Simulation summary

## amorphous Y2O3 network, one N2 molecule, at one cell's bottleneck, in a ring of 4 Y and 4 O atoms, centred 1.91 Å from the nearest atom of the undisturbed glass, closest contact N to O 2.32 Å
rev-vdW-DF2 on r2SCAN+rVV10 geometries results
remark: not checked against measurements; a learned potential made the glass
activation energy for permeation, from the gas phase to the top of the easiest path through the glass: 2.51 eV
diffusion activation energy ED (maximum along the most favourable pathway through the glass, measured from the most stable site): 2.33 eV

## amorphous SiC:H dielectric whose H atomic fraction is 42% (represented by Si40C44H60), one Xe atom, at one cell's bottleneck, in a ring of 9 Si and 9 C atoms, centred 1.31 Å from the nearest atom of the undisturbed glass, closest contact Xe to H 2.27 Å
r2SCAN+rVV10 results
remark: not checked against measurements; the glass is a bond-switching model
activation energy for permeation, from the gas phase to the top of the easiest path through the glass: 3.67 eV
diffusion activation energy ED (maximum along the most favourable pathway through the glass, measured from the most stable site): 4.07 eV
ΔE_ZPE for the barrier to permeation: 0.02 eV

## amorphous La2Si2O7, one H2 molecule, at one cell's bottleneck, in a ring of 3 La, 1 Si and 4 O atoms, centred 1.73 Å from the nearest atom of the undisturbed glass, closest contact H to O 1.99 Å
rev-vdW-DF2 on r2SCAN+rVV10 geometries results
remark: not checked against measurements; a learned potential made the glass; bonds of the glass change; a lower path may be missing
activation energy for permeation, from the gas phase to the top of the easiest path through the glass: 1.12 eV
diffusion activation energy ED (maximum along the most favourable pathway through the glass, measured from the most stable site): 1.10 eV

## amorphous ZrSiO4, one H2O molecule, at one cell's bottleneck, in a ring of 4 Zr, 3 Si and 7 O atoms, centred 2.29 Å from the nearest atom of the undisturbed glass, closest contact H to O 1.90 Å
r2SCAN on r2SCAN+rVV10 geometries results
remark: not checked against measurements; a learned potential made the glass; for the intact gas, which may also react with the glass
activation energy for permeation, from the gas phase to the top of the easiest path through the glass: 0.00 eV
diffusion activation energy ED (maximum along the most favourable pathway through the glass, measured from the most stable site): 1.07 eV

## amorphous GeSe2 network, one HCl molecule
r2SCAN+rVV10 results
remark: not checked against measurements; a learned potential made the glass; in some cells the gas only turns or shifts at the saddle, or the barrier is only a lower bound for its path, or a lower path may be missing, or the top is approximate, as no saddle converged, or one of the path's saddles is unconfirmed, so the barrier may be too low
median percolation barrier for permeation through 5 glass cells, each measured from the free gas: 0.51 eV
ZPE-corrected permeation barrier (highest point on the lowest-barrier path through the glass, relative to the free gas, median of 5 cells): 0.54 eV

## amorphous GeS2, one triplet O2 molecule, at one cell's bottleneck, centred 2.62 Å from the nearest atom of the undisturbed glass, closest contact O to S 2.84 Å
r2SCAN on r2SCAN+rVV10 geometries results
remark: not checked against measurements; a learned potential made the glass; the search can miss sites where the gas takes an electron or reacts; the top is approximate, as no saddle converged
activation energy for permeation, from the gas phase to the top of the easiest path through the glass: 0.47 eV
diffusion activation energy ED (maximum along the most favourable pathway through the glass, measured from the most stable site): 0.51 eV

## amorphous MgAl2O4 network, one triplet O2 molecule, at one cell's bottleneck, in a ring of 3 Al, 2 Mg and 5 O atoms, centred 1.61 Å from the nearest atom of the undisturbed glass, closest contact O to O 2.21 Å
r2SCAN+rVV10 results
remark: not checked against measurements; a learned potential made the glass; bonds of the glass change; the search can miss sites where the gas takes an electron or reacts; for the intact gas, which may also react with the glass; the gas is partly an ion, which semilocal DFT favours; a lower path may be missing
activation energy for permeation, from the gas phase to the top of the easiest path through the glass: 3.14 eV
diffusion activation energy ED (maximum along the most favourable pathway through the glass, measured from the most stable site): 2.80 eV
ΔE_ZPE for the barrier to permeation: 0.06 eV

## amorphous Si:H at 10 at.% H concentration (cell composition H12Si108), one H2 molecule, at one cell's bottleneck, in a ring of 13 Si atoms, centred 1.4 Å from the nearest atom of the undisturbed glass, closest contact H to H 1.62 Å
r2SCAN on r2SCAN+rVV10 geometries results
remark: not checked against measurements; a learned potential made the glass; for the intact gas, which may also react with the glass
activation energy for permeation, from the gas phase to the top of the easiest path through the glass: 0.95 eV
diffusion activation energy ED (maximum along the most favourable pathway through the glass, measured from the most stable site): 0.86 eV

## amorphous Sc2O3 network, one N2 molecule, at one cell's bottleneck, in a ring of 5 Sc and 5 O atoms, centred 1.62 Å from the nearest atom of the undisturbed glass, closest contact N to O 2.15 Å
rev-vdW-DF2 on r2SCAN+rVV10 geometries results
remark: not checked against measurements; a learned potential made the glass; bonds of the glass change; for the intact gas, which may also react with the glass; the gas is partly an ion, which semilocal DFT favours; a lower path may be missing
activation energy for permeation, from the gas phase to the top of the easiest path through the glass: 4.13 eV
diffusion activation energy ED (maximum along the most favourable pathway through the glass, measured from the most stable site): 2.98 eV

## amorphous Na2Si2O5 network, one triplet O2 molecule, at one cell's bottleneck, in a ring of 1 Na, 5 Si and 6 O atoms, centred 1.99 Å from the nearest atom of the undisturbed glass, closest contact O to Na 2.40 Å
r2SCAN+rVV10 results
remark: not checked against measurements; a learned potential made the glass; bonds of the glass change; the search can miss sites where the gas takes an electron or reacts
activation energy for permeation, from the gas phase to the top of the easiest path through the glass: 1.20 eV
diffusion activation energy ED (maximum along the most favourable pathway through the glass, measured from the most stable site): 1.33 eV
ΔE_ZPE for the barrier to permeation: 0.05 eV

## amorphous SnO2 network, one H2 molecule, at one cell's bottleneck, in a ring of 4 Sn and 4 O atoms, centred 1.63 Å from the nearest atom of the undisturbed glass, closest contact H to O 1.95 Å
rev-vdW-DF2 on r2SCAN+rVV10 geometries results
remark: not checked against measurements; a learned potential made the glass; for the intact gas, which may also react with the glass; a lower path may be missing
activation energy for permeation, from the gas phase to the top of the easiest path through the glass: 2.56 eV
diffusion activation energy ED (maximum along the most favourable pathway through the glass, measured from the most stable site): 2.08 eV

## B-doped silica glass with B/Si = 4/15 (simulated as Si30B8O72), one triplet O2 molecule, at one cell's bottleneck, in a ring of 6 Si, 2 B and 8 O atoms, centred 2.05 Å from the nearest atom of the undisturbed glass, closest contact O to O 2.43 Å
r2SCAN+rVV10 results
remark: not checked against measurements; the glass is a bond-switching model; the search can miss sites where the gas takes an electron or reacts
activation energy for permeation, from the gas phase to the top of the easiest path through the glass: 0.74 eV
diffusion activation energy ED (maximum along the most favourable pathway through the glass, measured from the most stable site): 1.03 eV
ΔE_ZPE for the barrier to permeation: 0.05 eV

## SiN:H (Si-rich, amorphous, H content 13 at.%, model Si52N56H16), one H2 molecule, at one cell's bottleneck, in a ring of 7 Si and 5 N atoms, centred 1.3 Å from the nearest atom of the undisturbed glass, closest contact H to H 1.54 Å
PBE0-D3(BJ) on r2SCAN+rVV10 geometries results
remark: not checked against measurements; the glass is a bond-switching model
activation energy for permeation, from the gas phase to the top of the easiest path through the glass: 2.40 eV
diffusion activation energy ED (maximum along the most favourable pathway through the glass, measured from the most stable site): 2.59 eV

## amorphous MgSiO3 network, one triplet O2 molecule
r2SCAN on r2SCAN+rVV10 geometries results
remark: not checked against measurements; a learned potential made the glass; the search can miss sites where the gas takes an electron or reacts; in some cells a lower path may be missing, or counted from a lower form of the glass, or the gas is partly an ion, which semilocal DFT favours
median percolation barrier for permeation through 5 glass cells, each measured from the free gas: 2.91 eV
median percolation barrier for diffusion through 5 glass cells, each measured from its deepest site: 2.35 eV

## amorphous TiSi2O6 network, one Ne atom, at one cell's bottleneck, in a ring of 3 Ti, 4 Si and 7 O atoms, centred 2.04 Å from the nearest atom of the undisturbed glass, closest contact Ne to O 2.32 Å
r2SCAN+rVV10 results
remark: not checked against measurements; a learned potential made the glass
activation energy for permeation, from the gas phase to the top of the easiest path through the glass: 0.36 eV
diffusion activation energy ED (maximum along the most favourable pathway through the glass, measured from the most stable site): 0.52 eV
ΔE_ZPE for the barrier to permeation: 0.03 eV

## amorphous GeO2 network, one H2 molecule, at one cell's bottleneck, in a ring of 8 Ge and 8 O atoms, centred 2.21 Å from the nearest atom of the undisturbed glass, closest contact H to O 2.07 Å
r2SCAN+rVV10 results
remark: not checked against measurements; a learned potential made the glass
activation energy for permeation, from the gas phase to the top of the easiest path through the glass: 0.21 eV
diffusion activation energy ED (maximum along the most favourable pathway through the glass, measured from the most stable site): 0.36 eV
ΔE_ZPE for the barrier to permeation: 0.12 eV

## amorphous Hf2Si2O5N2 network, one H2O molecule, bottleneck of one cell, d(center–nearest atom) = 1.18 Å in the unperturbed host, guest–host d_min = 1.79 Å for H···O
PBE0-D3(BJ) on r2SCAN+rVV10 geometries results
remark: not checked against measurements; a learned potential made the glass; bonds of the glass change; for the intact gas, which may also react with the glass; the gas reacts beyond the saddle
activation energy for permeation, from the gas phase to the top of the easiest path through the glass: 2.28 eV
diffusion activation energy ED (maximum along the most favourable pathway through the glass, measured from the most stable site): 3.11 eV